HCl-dosed clean amorphous InGaZnO<sub>4</sub>, 6.0 HCl/nm², recoil ejection of H2O from the surface, recoil: 2.936 eV to whole H<sub>2</sub>O, direction: outward normal, surface attachment: 1 O-Ga bond, depth of group's O below highest atom: 1.87 Å, cell: 1.16 nm², temperature: 0 K, one trajectory | r2SCAN molecular dynamics (remark: may be off, as the trajectory didn't conserve energy well; a learned potential made the glass) | pull-back force on H<sub>2</sub>O at 10.3 fs: 1.97 eV/Å | pull-back force on H<sub>2</sub>O at 20.8 fs: 1.54 eV/Å | pull-back force on H<sub>2</sub>O at 35.8 fs: 0.85 eV/Å | pull-back force on H<sub>2</sub>O at 55.3 fs: 0.45 eV/Å | pull-back force on H<sub>2</sub>O at 80.8 fs: 0.20 eV/Å | pull-back force on H<sub>2</sub>O at 110.8 fs: 0.04 eV/Å